First-principles data

Formula & Symmetry & Case & Functional & Remark & Result \\
\hline
Ga-Zn-O in the amorphous phase (Ga:Zn at. ratio 1:5) & - & O atom (bonded to 4 Zn; 3.17 Å from the defect) at an O vacancy (charge 0; the missing O was bonded to 4 Zn; nearest metals Zn at 1.3 Å, Zn at 1.7 Å, Zn at 1.8 Å, Zn at 2.9 Å and Zn at 3.5 Å) & r2SCAN meta-GGA & not checked against measurements; a learned potential made the glass; with the core hole its sign may differ & initial-state ΔBE(O 1s) vs. the O mean in the defect-free film 0.20 eV; initial-state chemical shift of the O 1s XPS binding energy from the same atom's defect-free value -0.07 eV \\
GaP & - & H in an interstitial position next to O on the P site, charge 0, C3v symmetry, local vibrational mode: the 2nd highest of 4, shared by the defect's O and H, 2-fold degenerate & r2SCAN meta-GGA & the cell may be too small & Δω$_{harm}$ (¹⁶O → ¹⁸O at the defect O) -5.4 cm⁻¹ \\
gas-phase reaction Sc(OtBu)3 + NH3 → Sc(NH2)(OtBu)2 + tBuOH & - & - & transition-state theory on r2SCAN-D4//PBE0-D3(BJ) & not checked against measurements; the saddle lies below the separated products; the reactants first form a complex; the barrier from the reactants' complex may be much higher & log10 of the reaction frequency per molecule (s⁻¹) in 100 Pa of co-reactant at 200 °C -0.8; log10 of the reaction frequency per molecule (s⁻¹) in 100 Pa of co-reactant at 300 °C 0.7; log10 of the reaction frequency per molecule (s⁻¹) in 100 Pa of co-reactant at 400 °C 1.8 \\
hydroxylated α-cristobalite SiO$_{2}$(101) (single silanols, 4.9 OH/nm²) & - & C atom (bonded to H, 2 C and Ga; one of 3 alike) of intact adsorbed Ga(iPr)3, coverage 0.61 per nm² & HSE06 ΔSCF on r2SCAN+rVV10 geometries & its lab check passed, but had no case like this & C 1s BE (vs. E$_{vac}$ of the adsorbate-free surface, one-point calibration to experiment) 288.82 eV \\
neutral aqueous hydrolysis of GeH$_{2}$(SiH$_{3}$)–SiH$_{3}$ (a cluster mimicking SiGe) at the Ge–Si bond & - & 4 further explicit waters, in pure water, direct path with no adduct & ωB97M-V/SMD//B3LYP-D4 & this method missed its lab check; the change with temperature is unreliable; a structure keeps a stray imaginary mode; ωB97M-V's barriers for Ge and SiGe are far above those from measured etch rates & largest free energy barrier at 80 °C measured from the reactants or any preceding minimum 204.9 kJ mol⁻¹; base-10 logarithm of the per-bond Eyring rate (s⁻¹) in neat water at 80 °C -17.4; largest free energy barrier at 160 °C measured from the reactants or any preceding minimum 216.6 kJ mol⁻¹; base-10 logarithm of the per-bond Eyring rate (s⁻¹) in neat water at 160 °C -13.2 \\
amorphous In-Ga oxide (In:Ga = 1:2) & - & Ga atom (bonded to 4 O at 1.80 to 1.94 Å) (the lower in coupling of 2 such), defect-free, quenched sample 3 & HSE06 on r2SCAN geometries & such values missed their lab check; a learned potential made the glass & NQCC C_Q for Ga-71 23.0 MHz \\
cubic ordered In$_{0.25}$Al$_{0.75}$P & P-43m & Ca on the In site, an ordered alloy & DD-RSH-CAM & a lower state may be missing; a further charge may be stable; this method missed its lab check & maximum stable charge state, q$_{max}$ 1 e; lower limit of the stable charge states -1 e \\
bare Ir(111) & - & band of the symmetric C-H stretch of CH3 bonded to C (one mode per cell) at the reacting site after the step Ru(EtCp)2 → C14H17Ru* + H* (Ru(EtCp)2 dissociates at a C-H bond of an ethyl's CH3), 1.0 nm² cell & rev-vdW-DF2 & not checked against measurements; the product may have lower forms & per-cell infrared absorption intensity for light polarized normal to the surface 3.5 km/mol \\